Calculated properties

At the PBEsol level, wurtzite ZnO with Cd on 8.33% of the cation sites ((0001) film at +3% biaxial strain, one quasi-random Zn44Cd4O48 cell, single domain) (remark: the same calculation in r2SCAN+rVV10 missed its lab check; the gap is narrow, which makes responses unsure) shows an out-of-plane d$_{33}$,f of a substrate-clamped film of 11.91 pm/V. According to LDA, polar orthorhombic (Pca21) ZrO2 with Nd on 6.25% of the cation sites and compensating vacancies on 1.56% of the O sites ((001) film at 0% biaxial strain, one quasi-random Zr30Nd2O63 cell, single domain, axis 1 the long one and 3 along the polarization as counted from fluorite) (remark: not checked against measurements) has an out-of-plane d$_{33}$,f of a substrate-clamped film of -5.32 pm/V. According to r²SCAN, Sn-doped polar orthorhombic ZrO$_{2}$ (Pca2₁) with Sn on 6.25% of cation sites ((111) film, 0% biaxial strain, Zr$_{30}$Sn$_{2}$O$_{64}$ SQS cell, single domain, axis 1 = long axis, axis 3 ∥ P (fluorite reference)) (remark: not checked against measurements) has an out-of-plane d$_{33}$,f of a substrate-clamped film of -3.40 pm/V. According to LDA, HfO$_{2}$:Ba (Pca2₁, 6.25% cation-site substitution, 3.12% of O sites vacant for charge balance) ((111) film, 0% biaxial strain, Hf$_{30}$Ba$_{2}$O$_{62}$ SQS cell, single domain, axis 1 = long axis, axis 3 ∥ P (fluorite reference)) (remark: not checked against measurements) has an out-of-plane d$_{33}$,f of a substrate-clamped film of -3.35 pm/V.